First-principles data

We ran r2SCAN+rVV10 on a (3 1 0) slab of CuO5Se2 (space group C2/c, No. 15) (outermost layer Se (out of SeO2), subsurface 3 O, 2 O (out of SeO2) and Cu2Se2) and found that its tensile surface stress averaged over directions is 0.1 N/m.
We ran r2SCAN on a (10-10) slab of 211 MAX phase AlCCr2 (outermost layer Al (out of Cr2Al), subsurface 2 Cr (out of Cr2Al), 2 C, Cr2Al, Cr2Al and 2 C) and found that its tensile surface stress averaged over directions is 1.1 N/m.
When the (0001) surface of 4H-Ge (space group P63/mmc) (ending in Ge over Ge, pattern: 1 of 2 that end so) is calculated with r2SCAN, the tensile surface stress averaged over directions is -0.6 N/m.
When the (101) surface of Ge5AsTe4 (space group I4/mmm) (ending in half a plane of Ge over Te, Ge, Te, Ge and As) is calculated with r2SCAN+rVV10, the tensile surface stress averaged over directions is 0.9 N/m.
We ran r2SCAN on the (100) surface of Ti4IrAg (space group P4/mmm) (ending in half a plane of Ti2Ag over Ti2Ir) and found that its tensile surface stress averaged over directions is 2.7 N/m.
When a (0001) slab of DyPPt (space group P-6m2, No. 187) (outermost layer half a plane of Dy, subsurface PtP) is calculated with r2SCAN, the tensile surface stress averaged over directions is -0.7 N/m.
When a (11-26) slab of S3Sc2 (space group R-3, No. 148) (outermost layer 2 S, subsurface ScS) is calculated with r2SCAN, the tensile surface stress averaged over directions is 0.7 N/m.
When a (0 1 0) slab of BaSe4SnSr (space group Ama2, No. 40) (outermost layer half a plane of Ba, subsurface Se) is calculated with r2SCAN+rVV10, the tensile surface stress averaged over directions is 0.0 N/m.
When a (1 0 0) slab of AlGe3Y2 (space group Pnma, No. 62) (outermost layer half a plane of Y, subsurface half a plane of Ge, half a plane of Y and Ge) is calculated with r2SCAN, the tensile surface stress averaged over directions is 0.1 N/m.
When the (021) surface of HfTe5 (space group Cmcm) (ending in half a plane of Te over half a plane of Te and Te) is calculated with r2SCAN+rVV10, the tensile surface stress averaged over directions is 0.3 N/m.
When a (1 0 0) slab of MgP2 (space group P43212, No. 96) (outermost layer 2 P, subsurface Mg) is calculated with r2SCAN, the tensile surface stress averaged over directions is 0.4 N/m.
We ran r2SCAN on the (001) surface of CoAs2 (space group P21/c) (ending in As over As and Co) and found that its tensile surface stress averaged over directions is -0.4 N/m.
We ran r2SCAN+rVV10 on a (1 1 0) slab of AgTe3 (space group Im-3m, No. 229) (outermost layer half a plane of Te, subsurface AgTe) and found that its tensile surface stress averaged over directions is 0.8 N/m.
When the (001) surface of MoPt3Si4 (space group Pnma) (ending in Si over Pt) is calculated with r2SCAN, the tensile surface stress averaged over directions is 1.7 N/m.
We ran r2SCAN on a (0 1 0) slab of CuInS2 (space group Pna21, No. 33) (outermost layer S, subsurface CuIn) and found that its tensile surface stress averaged over directions is 0.1 N/m.
When the (01-13) surface of Sc2C (space group P-3m1) (ending in half a plane of Sc over half a plane of C, half a plane of Sc and Sc) is calculated with r2SCAN, the tensile surface stress averaged over directions is 1.0 N/m.
When a (0 1 3) slab of BrDyS (space group Pmmn, No. 59) (outermost layer Br, subsurface Dy, Br, 2 S, Dy and Br) is calculated with r2SCAN+rVV10 (remark: 4f levels left out), the tensile surface stress averaged over directions is 0.3 N/m.
When the (100) surface of TmTl (space group Pm-3m) (ending in half a plane of Tm over Tl) is calculated with r2SCAN, the tensile surface stress averaged over directions is 0.3 N/m.
When a (1 0 2) slab of O3W (space group P21/c, No. 14) (outermost layer O, subsurface O and W) is calculated with r2SCAN, the tensile surface stress averaged over directions is -0.8 N/m.
When the (100) surface of Tm3Al2 (space group P42/mnm) (ending in half a plane of Tm over 2 Al) is calculated with r2SCAN, the tensile surface stress averaged over directions is 0.7 N/m.
When the (31-1) surface of Sr2Ag2Sn (space group C2/c) (ending in Ag over Ag and Sr) is calculated with r2SCAN, the tensile surface stress averaged over directions is 0.7 N/m.
We ran r2SCAN on the (101) surface of LaPtZn3 (space group Cmcm) (ending in half a plane of LaPtZn over Zn) and found that its tensile surface stress averaged over directions is -0.2 N/m.
When the (110) surface of AmSb (space group Fm-3m) (ending in AmSb over AmSb) is calculated with r2SCAN+rVV10, the tensile surface stress averaged over directions is 0.4 N/m.
When a (0 1 0) slab of double perovskite CaO6ReSr2 (outermost layer O, subsurface O and Sr) is calculated with r2SCAN, the tensile surface stress averaged over directions is -0.4 N/m.
When a (10-10) slab of BiHfO6Sb (space group P-31c, No. 163) (outermost layer half a plane of Bi2O4, subsurface HfSb) is calculated with r2SCAN, the tensile surface stress averaged over directions is -0.2 N/m.
When a (1 0 0) slab of La6P4Si (space group Cmcm, No. 63) (outermost layer La6P4Si, subsurface La6P4Si) is calculated with r2SCAN+rVV10, the tensile surface stress averaged over directions is 0.4 N/m.
When the (10-10) surface of Ba10Al3Ge7 (space group P63/mcm) (ending in 2 Ge over 2 Ba) is calculated with r2SCAN, the tensile surface stress averaged over directions is 0.0 N/m.
We ran r2SCAN on a (1 1 0) slab of CsCl-type RuV (outermost layer RuV, subsurface RuV) and found that its tensile surface stress averaged over directions is 3.2 N/m.
We ran r2SCAN+rVV10 on the (110) surface of Ba2HfS4 (space group I4/mmm) (ending in half a plane of S over Ba2HfS2) and found that its tensile surface stress averaged over directions is 0.4 N/m.
When a (1 1 2) slab of Rh2SnV (space group I4/mmm, No. 139) (outermost layer Rh2SnV, subsurface Rh2SnV) is calculated with r2SCAN, the tensile surface stress averaged over directions is 2.8 N/m.
We ran r2SCAN on a (0 1 0) slab of Al2NiTb (space group Cmcm, No. 63) (outermost layer Tb, subsurface 2 Al) and found that its tensile surface stress averaged over directions is 0.4 N/m.
When a (1 1 0) slab of Gd5Ru2 (space group C2/c, No. 15) (outermost layer Gd, subsurface Ru) is calculated with r2SCAN, the tensile surface stress averaged over directions is 0.7 N/m.